Computed values

Formula & Space group & System & Method & Remark & Result \\
\hline
Y2CoC & Immm & - & r2SCAN & - & calculated bandgap energy 0.00 eV \\
MnGa4(110) surface & Im-3m & - & RPBE & on (110), next to Ga and Mn & dissociative chemisorption energy of N2 with fragments on neighbouring sites at the RPBE level 1.40 eV \\
La9InTe14 & P1 & - & r2SCAN+rVV10 & - & cell volume per atom 36.6 A^3/atom \\
Rb3Ta(O2)4 & I-42m & - & r2SCAN & - & Wulff shape elongation 1; Wulff shape flatness 1.11; proportion of the equilibrium particle surface occupied by the dominant facet type 57 %; weighted surface energy γ̄ (Wulff shape) 0.35 J m⁻²; nanoparticle formation energy (size 5 nm) -1.517 eV/atom; particle sphericity from the Wulff construction 0.94 \\
nitronium hexafluoroarsenate ((NO2)AsF6) & C2/m & - & r2SCAN+rVV10 & - & magnetic moment per atom 0.00 μ_B/atom \\
FeCo7 & Fm-3m & - & r2SCAN+rVV10 & - & crystallographic density D_x 8.97 g/cm3; energy relative to competing phases 43 meV/atom; atomization energy per atom 4.99 eV/atom; density of states at the Fermi energy 0.58 per eV per atom \\
CuRhS4 & P21/c & - & r2SCAN & - & compression modulus 112 GPa \\
Gd3Pd2In3 & P-62m & neutral indium vacancy defect, at the In-rich extreme & r2SCAN & - & ΔE_f 1.94 eV \\
Ca4Ti4O11 & P1 & - & r2SCAN & - & E_form -3.30 eV/atom \\
MnCoAl2 & P4/mmm & - & r2SCAN & - & modulus of rigidity 101 GPa; tensile modulus 235 GPa \\
La4Ti3O12 & R-3 & - & G0W0@r2SCAN, before the exciton & - & calculated E_g (G0W0, no excitonic correction) 4.90 eV \\
InAl3As4 & P-43m & - & HSE06 & - & calculated E_g (direct) 2.19 eV; calculated band-gap energy (incl. SOC) 2.08 eV \\